crystal & case & functional & remark & result \\
\hline
cubic gallium monoarsenide & potassium interstitial & HSE06 hybrid DFT & a lower state may be missing; this method missed its lab check & most positive stable charge state 1 e; lowest stable charge state 0.00 e \\
a free-standing (-111) film of 5 cation layers cut from monoclinic (P21/c) ZrO2 & with 2 H2O taken up on each face per 44 Å² cell & r²SCAN+rVV10 & not checked against measurements & relative change in interlayer spacing from the bulk value for cation layers 1 and 2 (layer 1 at the surface, mean of the two faces) 0.2 %; relative change in interlayer spacing from the bulk value for cation layers 2 and 3 (layer 1 at the surface, mean of the two faces) 0.4 % \\
Dy-doped anatase TiO2 with 2 Dy substituting for Ti and 1 oxygen vacancy per 12 formula units & most stable of the configurations tested, unstressed & DFT-LDA & the same calculation in r2SCAN+rVV10 missed its lab check; the rutile cell is partly reconstructed; the rutile cell can't hold a distortion that may lower it; the anatase cell is partly reconstructed; these methods wrongly put other TiO2 phases below rutile & energy difference ΔE relative to the rutile structure -71.8 meV per formula unit \\
Σ53 (6-41)[11-2] symmetric tilt grain boundary in bcc Ta & - & LAK + Landauer transport & the same calculation in r2SCAN missed its lab check; may depend on the cell's size & specific resistance 1.21 fΩ m²; ⟨R⟩, average electron reflection probability 66.6 %; ballistic Landauer conductance per unit area 0.5488 ×10¹⁵ S/m² \\
a-SiO2 (4.1 OH/nm²) & reaction O-H* + GeCl4 → O-GeCl3* + HCl, 1.45 nm² of surface per supercell & HSE06-D3(BJ)//r²SCAN+rVV10 & r2SCAN+rVV10 missed its lab check on barriers; a higher saddle may lie on the way; one patch of a glass that a learned potential made; the adsorbed and transition states count from slightly different forms of the surface; the slab has a lower form & reaction barrier from the adsorbed state 1.19 eV \\
an isolated pair of neutral Ne and Sb atoms & lowest electronic state found, head-on collision, by centre-of-mass energy & scalar-relativistic r²SCAN & not checked against measurements & minimum internuclear distance at a collision energy of 1000 eV 0.500 Å; minimum internuclear distance at a collision energy of 3000 eV 0.3309 Å \\
SiH2Cl adsorbed on the Si-terminated HfSi(210) surface (b < c < a) & - & r²SCAN+rVV10//rev-vdW-DF2 & the same calculation in rev-vdW-DF2 missed its lab check & formation energy relative to SiH4(g), HCl(g) and H2(g) -2.11 eV \\
Si-O bond breaking by H2O2(aq), without O-O scission, in SiO2 modeled as a Si(OSiH3)2F-OSiH3 cluster & 3 additional explicit water molecules, 1 M etchant, associative mechanism & ωB97M-V/C-PCM//B3LYP-D4 & this method missed its lab check; in ωB97M-V/SMD it lies below a neighboring minimum, so is no barrier from that side & Gibbs free energy of the first transition state (Si-O bond formation and H transfer) relative to the separated reactants at 25 °C 60.9 kJ/mol \\
P21/c monoclinic phase of Hf0.5Zr0.5O2 with La dopants at 18.8% of cation sites and charge-neutralizing O vacancies at 4.69% of sites & 0 GPa, Hf13Zr13La6O61 quasirandom supercell, single configuration & DFT-LDA & not checked against measurements; the polar phase is strongly distorted & total energy relative to the ferroelectric orthorhombic phase (Pca21) 31.8 meV per formula unit \\
gas-phase reaction CuMe → Cu + Me & - & a collision-limit estimate on r²SCAN-D4//PBE0-D3(BJ) & not checked against measurements & upper-limit estimate of log10(k∞ / s⁻¹) at T = 200 °C -10.7; upper-limit estimate of log10(k∞ / s⁻¹) at T = 300 °C -6.0; upper-limit estimate of log10(k∞ / s⁻¹) at T = 400 °C -2.7 \\
4H-carborundum & substitutional titanium impurity at the silicon site, 4H polytype, charge -1, spin 1/2, on the quasi-cubic site of Si, about C1 symmetry, nucleus: Si with 4 C at 1.84 to 1.90 Å, 3.18 Å from the atom with the most spin, the higher in isotropic coupling's size of 2 such & r²SCAN on HSE06 geometries & not fully relaxed; sensitive to the k-mesh & net unpaired spin inside the atomic Voronoi polyhedron 0.019 electrons \\
reaction SF4Cl(g) + e⁻ → SF3Cl⁺(g, loosely bound complex) + F(g) + 2e⁻ & - & ωB97M-V//ωB97X-D3(BJ) & not checked against measurements & thermochemical threshold at 0 K 12.19 eV \\
a-InGaZnO (In:Ga:Zn = 3:1:2) & O atom (bonded to 1 In, 2 Ga and 1 Zn; 3.15 Å from the defect) at an O vacancy (charge 0; the missing O was bonded to 2 In and 1 Ga; nearest metals In at 1.7 Å, In at 2.3 Å, Ga at 2.4 Å, Ga at 3.1 Å and Zn at 3.5 Å) & r2SCAN meta-GGA & such values missed their lab check; a learned potential made the glass; it may ionize in a larger cell & ¹⁷O quadrupole coupling constant (C_Q) -2.50 MHz; EFG asymmetry parameter η 0.58 \\
2×1-reconstructed Si(001) with a single atomic layer of Ge at the surface, otherwise H-saturated & reaction AsHC(CH3)3* → AsH2* + CH2C(CH3)2(g) (β-hydride elimination; the group's β H atom goes to the As atom that bore the alkyl) at the two atoms of one dimer (Ge-AsHC(CH3)3 and Ge-H), slab model with a 2.36 nm² lateral cell & r²SCAN+rVV10 & a structure isn't fully relaxed & TS distance between the H and As atoms that become bonded 1.97 Å; R(C-H) in the transition-state geometry, bond broken 1.21 Å; transition-state interatomic distance of the As–C bond broken in the reaction, smaller of two values 2.95 Å; TS bond length of the longer of the two As–C bonds that are cleaved 3.03 Å; lower bound on the imaginary vibrational wavenumber of the transition state 119 cm^-1 \\
aniline adsorbed on hydroxylated monoclinic HfO2(-111), with 2.3 terminal OH and 2.3 bridging OH per nm² & associative (non-dissociative) adsorption at 0.76 nm⁻² & ωB97M-V//r²SCAN+rVV10 & not checked against measurements & binding energy to the surface (negative if bound) -1.82 eV \\
uncharged aqueous species [Cu(C2H8N2)(OH)] & distorted T-shaped, singlet, ligand bound by 2 amine N; ligand, in any protonation state: ethylenediamine & ωB97M-V/SMD//B3LYP-D4 with no outer waters & - & HOMO eigenvalue -7.851 eV; LUMO energy (may be a diffuse state) 0.892 eV; ΔE_solv (continuum model) -112.3 kJ/mol; μ 11.22 D \\
gaseous Hf(NH2)⁺ & singlet, cation of: amidohafnium & r²SCAN-D4//ωB97X-D3(BJ) & - & electronic energy difference (triplet minus singlet) 0.18 eV \\
the aqueous cleavage of the Si-Ge bond of Si(OSiH3)(GeH3)2-GeH3 (a cluster model of SiGe under its native oxide) by water & 3 further explicit waters, in pure water, an alternative to the lowest path found, associative path & PBE0-D3(BJ)/SMD//B3LYP-D4 & this method missed its lab check; ωB97M-V's barriers for Ge and SiGe are far above those from measured etch rates & Gibbs free energy barrier at 25 °C (largest rise from the reactants or any preceding minimum) 91.1 kJ/mol \\
clean tungsten (110) surface & reaction MeSH → CH3S* + H* (by C-H scission; MeSH = methanethiol), 1.13 nm² slab cell, gas phase at 10 Pa & transition-state theory on optB88-vdW//r²SCAN+rVV10 & r2SCAN+rVV10 missed its lab check on sticking probabilities; with estimated vibrations & log k (base 10, k in s⁻¹) for the surface reaction from the adsorbed state at 250 °C 6.2 \\
the gas-phase reaction BH3(thf) → BH3 + THF & thf: tetrahydrofuran & PBE0-D3(BJ) & - & reactant B-O distance to the leaving group 1.613 Å; cumulative Wiberg-Mayer bond order of the leaving ligand to the remaining fragment 0.62; relaxed bond stiffness (inverse compliance) of the bond being cleaved 154 N/m; Σq_Bader over the atoms of the leaving ligand, reactant state 0.04 e; electronic dissociation energy to unrelaxed fragments 158 kJ/mol \\
gaseous V(CF3)Cl3⁺ & singlet, cation of: trichloro(trifluoromethyl)vanadium & ωB97X-D3(BJ) & - & q_Hirshfeld(V) 0.43 e; Hirshfeld charge q(CF₃) 0.17 e; partial charge per Cl atom (Hirshfeld) 0.13 e \\
monoclinic (P21/c) HfO2 with Yb on 18.8% of the cation sites and compensating vacancies on 4.69% of the O sites & stress-free, one quasi-random Hf26Yb6O61 cell & r2SCAN meta-GGA & not checked against measurements & smallest of the three pseudocubic lattice parameters 5.177 Å; intermediate pseudocubic lattice parameter 5.197 Å; largest pseudocubic lattice parameter 5.326 Å \\
a-InGaZnO (In:Ga:Zn = 1:1:2) & O atom (neighbours Zn at 1.94 Å (which has 5 O), Zn at 1.99 Å (4 O), Ga at 2.11 Å (6 O), In at 2.15 Å (5 O); 2.35 Å from the defect) with the most spin in its sphere at interstitial H (charge 0; as H on metal; nearest metals Zn at 1.7 Å, Zn at 1.7 Å, Ga at 2.7 Å, Zn at 3.1 Å and In at 3.2 Å) & LAK on r²SCAN geometries & a learned potential made the glass; the structure isn't a minimum in HSE06; this form is never the stable one in HSE06 & isotropic component of the ¹⁷O hyperfine tensor -51.0 MHz; principal ¹⁷O HFCC (smallest in magnitude) -19.0 MHz; intermediate-magnitude principal value of the ¹⁷O hyperfine tensor -20.0 MHz; ¹⁷O HFC tensor principal value of greatest magnitude -114 MHz \\
2H-WSe2 (P63/mmc) with V on 3.12% of the W sites (5.0×10²⁰ cm⁻³) & bulk layered crystal, periodic array of neutral dopants, at the undoped r2SCAN+rVV10 lattice, no spin-orbit coupling & r²SCAN on r²SCAN+rVV10 geometries & not checked against measurements & free-hole-to-acceptor ratio p/NA 1 \\
w-aluminium nitride & substitutional zinc impurity at the aluminum site, total spin moment of 2 μB in the +1 charge state and 1 μB in the 0 charge state & r2SCAN meta-GGA & one charge would lose its carrier to a band; such values missed their lab check & effective phonon energy ħΩ in charge state +1, along the +1/0 configuration coordinate 39 meV; reorganisation energy λ for q = 0, starting at the q = +1 equilibrium geometry 0.38 eV; Huang-Rhys parameter for charge state 0, from the relaxed geometry of charge state +1 5.5; effective phonon energy ħΩ in charge state 0, along the +1/0 configuration coordinate 48 meV; photoluminescence linewidth at 0 K for recombination of a conduction-band electron with the defect in charge state +1 0.41 eV \\
ZrCl4/a-Si3N4 (4.3 NH2 nm⁻², 4.3 NH nm⁻²) & associative (non-dissociative) adsorption at 0.86 nm⁻² & r²SCAN+rVV10 & one small patch, and a learned potential made the glass; the surface is metastable, as it has a lower form & shortest Zr(adsorbate)-N(surface) bond length 2.34 Å; shortest H···Cl hydrogen-bond distance (surface N-H donor) 2.38 Å; largest Δd(Zr-Cl) on adsorption 0.149 Å \\
reaction Ir(acac)(CO)2* → Ir(CO)2* + acac* on Si-terminated IrSi(011) (axes b < a < c) & acac: acetylacetonate & r²SCAN+rVV10//rev-vdW-DF2 & the same calculation in rev-vdW-DF2 missed its lab check & forward barrier Ea,fwd, referenced to the adsorbed reactant 0.26 eV; transition-state level on the energy profile, with the gas-phase reactant as zero -3.08 eV \\
*CH4 → *CH3 + *H on Ir(111) predosed with iodine to 5.8 atoms nm⁻² & slab area 1.03 × 10⁻¹⁴ cm² per cell & rev-vdW-DF2 & not checked against measurements & ΔE of reaction with adsorbates at infinite separation 0.06 eV \\
cyclo[C(CHCH3)CHCHCHCHCH]* → cyclo[C(CHCH2)CHCHCHCHCH]* + H* on Mo(110) & - & RPBE//rev-vdW-DF2 & - & forward barrier Ea,fwd, referenced to the adsorbed reactant 0.41 eV \\
isolated Al⁰–Tc⁰ atom pair & lowest-lying state found, unrestricted orbitals & scalar-relativistic r²SCAN & - & expectation value of S² at a separation of 0.2 Å 2.00; expectation value of S² at a separation of 0.25 Å 2.00; expectation value of S² at a separation of 0.3 Å 2.00; expectation value of S² at a separation of 0.35 Å 2.00; expectation value of S² at a separation of 0.4 Å 0.00; expectation value of S² at a separation of 0.45 Å 0.00 \\
clean (100)-oriented MgO surface & surface Mg atom (bonded to 5 O, and to F of the adsorbate; level with the adsorbate-free surface's top heavy atom; one of 4 alike) beside intact adsorbed SiF4, coverage 0.71 × 10¹⁴ cm⁻² & r²SCAN ΔSCF on r²SCAN+rVV10 geometries & its lab check passed, but had no case like this & Mg 2p3/2 binding energy shift relative to the substrate peak 0.96 eV; Mg 2p3/2 BE shift from the substrate line (initial-state part only) 0.66 eV; screening component of the substrate-referenced magnesium 2p3/2 binding-energy shift 0.30 eV \\
V_O in an W(110)/m-HfO2(010)/W(110) stack & N = 9.4×10¹³ cm⁻², m-HfO2 site coordinated to 3 Hf, 4.4 Å from the electrode's outermost plane at interface 2 & r2SCAN meta-GGA & one site in one model; only metastable here; not checked against measurements & E^f at EF of the metal electrode, vs. O2 molecules 6.49 eV; reaction energy for O scavenging from this site by the electrode, interstitial incorporation in its interior (negative = exothermic) 6.77 eV; segregation energy of this site's O to the nearer interface (negative = segregation favored) 2.06 eV \\